Within r²SCAN on r²SCAN+rVV10 geometries, the reaction Si-N + H2 → Si-H + H-N of one molecule with one Si-N bond in non-crystalline SiCN hydrogenated to 39 at.% H (cell formula Si₃₆N₂₂C₂₈H₅₄) (at one 1.78 Å bond picked as typical, with the attacked Si bonded to 3 N and 1 C, and the leaving N to 3 Si at angles of 120° and 125° to the bond) (remark: not checked against measurements; the glass is a bond-switching model) is found to have an energy of the molecular precursor state relative to the gas-phase molecule plus the empty glass of 0.03 eV.
The reaction Si-CH3 + HF → Si-F + CH4 of one molecule with one Si-CH3 bond in methyl-terminated OSG (SiCOH) with Me/Si ≈ 0.67 (Si₂₇C₁₈O₄₅H₅₄ cell) (at one 1.83 Å bond picked as typical, with the attacked Si bonded to 3 O and 1 C, and the leaving C to 3 H and 1 Si at angles of 110°, 110° and 113° to the bond) was studied in PBE0-D3(BJ) on r²SCAN+rVV10 geometries (remark: not checked against measurements; the glass is a bond-switching model), where its energy of the molecular precursor state relative to the gas-phase molecule plus the empty glass equals -0.43 eV.
Within r²SCAN+rVV10, the reaction Si-O + H2O → Si-OH + H-O of one molecule with one Si-O bond in amorphous SiO2 of low density (at one 1.63 Å bond picked as typical, with the attacked Si bonded to 4 O, and the leaving O to 2 Si at an angle of 127° to the bond) (remark: not checked against measurements; the glass is a bond-switching model) is found to have an energy of the molecular precursor state relative to the gas-phase molecule plus the empty glass of -0.48 eV.
The reaction Si-Si + NH3 → Si-NH2 + H-Si of one molecule with one Si-Si bond in a-SiC:H (42 at.% H, Si₄₀C₄₄H₆₀) (at one 2.21 Å bond picked as typical, with the attacked Si bonded to 1 H, 2 C and 1 Si, and the leaving Si to 3 C and 1 Si at angles of 88°, 100° and 115° to the bond) was studied in r²SCAN+rVV10 (remark: not checked against measurements; the glass is a bond-switching model), where its energy of the molecular precursor state relative to the gas-phase molecule plus the empty glass equals -0.09 eV.